When bis(cyclopentadienyl)dimethylhafnium adsorbed on a full inhibitor layer of ethanol (bound by EtOH → C2H5O* + ½ H2; 6.7 per nm²) on clean (110) surface of tungsten (1.48 nm² surface unit cell) is calculated with r²SCAN+rVV10, the min. d(H···H) between adsorbate and inhibitor is 2.14 Å, the h(Hf) of the precursor above the uppermost heavy atom of the unperturbed layer is 3.5 Å and the total Bader charge of the adsorbed molecule is 0.00 e.
We ran r²SCAN+rVV10 on (cyclopentadienyl)tris(dimethylamido)hafnium adsorbed on a full inhibitor layer of trimethoxy(propyl)silane (bound by Si(nPr)(OMe)3 → SiC6H15O3* + ½ H2; 1.9 per nm²) on bare Ru(0001) (1.57 nm² cell) and found that its min. d(H···H) between adsorbate and inhibitor is 2.22 Å, its h(Hf) of the precursor above the uppermost heavy atom of the unperturbed layer is 2.2 Å and its total Bader charge of the adsorbed molecule is 0.01 e.
When tricarbonyl(2,3-dimethylbutadiene)ruthenium adsorbed on a full inhibitor layer of acetic acid (bound by AcOH → C2H3O2* + ½ H2; 6.7 per nm²), less one molecule per cell, on clean (111) surface of copper (1.48 nm² surface unit cell) is calculated with r²SCAN+rVV10 (remark: the inhibitors move aside, over an unknown barrier), the min. d(H···H) between adsorbate and inhibitor is 2.08 Å, the h(Ru) of the precursor above the uppermost heavy atom of the unperturbed layer is 2.8 Å and the total Bader charge of the adsorbed molecule is 0.00 e.
We ran r²SCAN+rVV10 on tricarbonyl(trimethylenemethane)ruthenium adsorbed on a full inhibitor layer of HCOOH (bound by HCOOH → CHO2* + ½ H2; 5.6 per nm²) on TiN(100) (clean surface) (1.78 nm² surface unit cell) and found that its min. d(H···H) between adsorbate and inhibitor is 2.14 Å, its h(Ru) of the precursor above the uppermost heavy atom of the unperturbed layer is 3.5 Å and its total Bader charge of the adsorbed molecule is 0.00 e.